Cu3Cd2Zn in R-3m by r²SCAN -> magnetic moment per atom 0.00 μB per atom
CaAuAl in Pnma by r2SCAN+rVV10 -> magnetic moment per atom 0.00 μB per atom
lutetium dodecaboride in Fm-3m by r²SCAN -> magnetic moment per atom 0.00 μB per atom
tungsten trioxide in P4/nmm by r2SCAN+rVV10 -> magnetic moment per atom 0.00 μB per atom
K4Li3Be3(BF4)F12 in R3c by GGA-PBEsol -> magnetic moment per atom 0.00 μB per atom
LiWO3(OH)·H2O in P1 by r2SCAN+rVV10 -> magnetic moment per atom 0.00 μB per atom
indium selenide bromide in Pmmn by r2SCAN+rVV10 -> magnetic moment per atom 0.00 μB per atom
Sr2CeTa2N6 in I4/mmm by r²SCAN -> magnetic moment per atom 0.00 μB per atom